Computed values

compound; space group; method; enthalpy of formation [eV per atom]
HfTaNbCu; F-43m; OFR2; 0.10